First-principles data

compound & space group & case & functional & remark & result \\
\hline
Ti10AlGa & C2/m & - & PBEsol & doubtful: it relaxed to a cell whose proportions differ from the given one's by over 8% & average DOS within approximately ±0.4 eV of the Fermi level 1.254 states/eV per atom; enthalpy of mixing ΔH$_{mix}$ from the Cmmm end members Ti$_{5}$Al and Ti$_{5}$Ga 0.875 meV atom⁻¹ \\
hafnium triselenide & P2$_{1}$/m, No. 11 & substitutional C on the Se site (site 1 of 3), sublattice concentration 1/24 & rVV10 & doubtful: the average over energy may be far from the value at the Fermi level itself, and can even change the other way & average DOS within approximately ±0.4 eV of the Fermi level 0.149 states/eV per atom \\